Simulation summary

monoclinic Br1 I1 Pb1 in No. 11; rev-vdW-DF2; total magnetic moment per atom: 0.0 μ_B/atom
orthorhombic C1 N1 O1 Tl1 in No. 46; r²SCAN; total magnetic moment per atom: 0.0 μ_B/atom
hexagonal B8 In3 Mg6 Sc1 in No. 187; r²SCAN; total magnetic moment per atom: 0.0 μ_B/atom
orthorhombic Ca1 Ge1 Rh1 Si1 in No. 63; r²SCAN; total magnetic moment per atom: 0.0 μ_B/atom
monoclinic Ag1 C1 N1 O1 in No. 11; rev-vdW-DF2; total magnetic moment per atom: 0.0 μ_B/atom
rhombohedral Au1 Cs2 F1 in No. 166; r2SCAN+rVV10; total magnetic moment per atom: 0.0 μ_B/atom
TaOI2 in C2/m; r2SCAN+rVV10; total magnetic moment per atom: 0.0 μ_B/atom
trigonal Cl6 Li2 Te1 in No. 162; r2SCAN+rVV10; total magnetic moment per atom: 0.0 μ_B/atom
monoclinic Ca2 Ga1 O6 Sb1 in No. 14; r²SCAN; total magnetic moment per atom: 0.0 μ_B/atom
BiPtTe in P3m1; r2SCAN+rVV10; total magnetic moment per atom: 0.0 μ_B/atom
rhombohedral Bi1 Rb1 S1 Te1 in No. 160; vdW-DF3-opt2; total magnetic moment per atom: 0.0 μ_B/atom
rhombohedral Al3 Ba2 Mg1 in No. 166; r²SCAN; total magnetic moment per atom: 0.0 μ_B/atom
orthorhombic In1 Nb1 O6 Pb2 in No. 38; HSE06; total magnetic moment per atom: 0.0 μ_B/atom
half-Heusler LiMgBi; r2SCAN+rVV10; total magnetic moment per atom: 0.0 μ_B/atom
hexagonal Sr1 Zn3 in No. 194; PBE; total magnetic moment per atom: 0.0 μ_B/atom
KNa4Sb4 in Immm; r2SCAN+rVV10; total magnetic moment per atom: 0.0 μ_B/atom
orthorhombic C1 N2 O1 Th1 in No. 63; r²SCAN; total magnetic moment per atom: 0.0 μ_B/atom
cubic In1 Pb1 Pd1 in No. 216; r²SCAN; total magnetic moment per atom: 0.0 μ_B/atom
orthorhombic N1 O5 P1 in No. 62; r2SCAN+rVV10; total magnetic moment per atom: 0.0 μ_B/atom
orthorhombic K2 Ni1 S2 in No. 71; r2SCANh; total magnetic moment per atom: 0.0 μ_B/atom
LiLuC in F-43m; r2SCAN+D4; total magnetic moment per atom: 0.0 μ_B/atom
tetragonal H1 Li1 Pd1 in No. 123; r²SCAN; total magnetic moment per atom: 0.0 μ_B/atom
tetragonal Cr1 Li1 S2 in No. 141; r²SCAN; total magnetic moment per atom: 0.0 μ_B/atom
ZnScGaO4 in R3m; r2SCAN+rVV10; total magnetic moment per atom: 0.0 μ_B/atom
KLaZn2O4 in P-3m1; r²SCAN; total magnetic moment per atom: 0.0 μ_B/atom
monoclinic Cu1 Mg2 O5 Ta1 in No. 8; r²SCAN; total magnetic moment per atom: 0.0 μ_B/atom
TiCo2Be in Fm-3m; r²SCAN; total magnetic moment per atom: 0.0 μ_B/atom
MgUB2O7 in Pbcm; r²SCAN; total magnetic moment per atom: 0.0 μ_B/atom
trigonal F9 Sn2 Ta1 in No. 164; HSE06; total magnetic moment per atom: 0.0 μ_B/atom
1T-TaTe2 in No. 164; r2SCAN+rVV10; total magnetic moment per atom: 0.0 μ_B/atom
tetragonal O4 Pb1 Si1 in No. 141; r²SCAN; total magnetic moment per atom: 0.0 μ_B/atom
tetragonal Cd1 O1 in No. 136; HSE06; total magnetic moment per atom: 0.0 μ_B/atom